{"compound": "NiPdGe", "space_group": "P4/nmm", "system": "In dopant on a Pd site, x_In = 12.5%", "method": "r²SCAN", "electronic density of states near the Fermi level (within about 0.4 eV) [states/eV per atom]": 0.383}
{"compound": "CuKTe", "space_group": "P6_3/mmc", "system": "Pb dopant on a Cu site, 1 in every 8 substituted", "method": "DFT-LDA", "remark": "doubtful: the moment doesn't fit the electron count, so bands are partly filled on this k-mesh", "net spin magnetisation per cell [μB]": 0.667, "largest local magnetic moment (spin contribution) [μB]": 0.414}
{"compound": "Al2Ag2Co", "space_group": "R3m", "system": "Pt dopant on a Co site, 1 in every 7 substituted", "method": "GGA-PBEsol", "energy of substitution [eV]": -1.4}
{"compound": "Sn3TiS4Se4", "space_group": "Pm", "system": "Al dopant on a Sn site (site 3 of 3), 1 in every 6 substituted", "method": "rVV10", "energy of substitution [eV]": -0.8}
{"compound": "gold", "space_group": "Fm-3m", "system": "substitutional Ag impurity, x_Ag = 6.25%", "method": "HSE", "electronic density of states near the Fermi level (within about 0.4 eV) [states/eV per atom]": 0.228}
{"compound": "InCo2Cr Heusler alloy", "system": "Tl dopant on an In site, 1 in every 8 substituted", "method": "PBEsol+DMFT", "maximum PM-phase persistent d-shell moment [μB]": 3.096, "maximum instantaneous local moment of a d shell [μB]": 3.448}
{"compound": "GaZn2LaGe", "space_group": "Cmme", "system": "Al dopant on a Ge site, 1 in every 6 substituted", "method": "r²SCAN", "a [Å]": 6.057, "lattice constant b [Å]": 6.098, "c-axis length [Å]": 10.57, "average distance from the dopant site to its 5 nearest neighbors [Å]": 2.543, "relative change in volume per atom [%]": 0.213}
{"compound": "scheelite-type zirconium orthosilicate", "system": "Pt dopant on a Si site, 1 in every 8 substituted", "method": "r²SCAN", "a [Å]": 4.791, "c-axis length [Å]": 10.51, "relative change in volume per atom [%]": 1.865}
{"compound": "Hf3Ir2CuAl3", "space_group": "P-62m", "system": "(10-10) surface, 6.2 Å film", "method": "HSE", "vacuum work function [eV]": 4.2}
{"compound": "SnPd2Sc2", "space_group": "P4/mbm", "method": "r²SCAN", "electronic density of states near the Fermi level (within about 0.4 eV) [states/eV per atom]": 0.486}
{"compound": "PtSnVS6", "space_group": "Cm", "system": "atomically thin sheet, 2-layer-thick film", "method": "HSE06+D3(BJ)", "remark": "doubtful", "ionization potential (IP) [eV]": 6.5}
{"compound": "AlZnMg3 (110) surface", "space_group": "C2/m", "system": "8.4-Å-thick slab", "method": "r²SCAN", "electronic density of states near the Fermi level (within about 0.2 eV) [states/eV per atom]": 0.436}